TPSS gives ordered SnS0.5Se0.5 (R-3m) a volume of 26.0 Å³/atom.

PBE gives GaAlPSb (P3m1) a volume of 25.1 Å³/atom.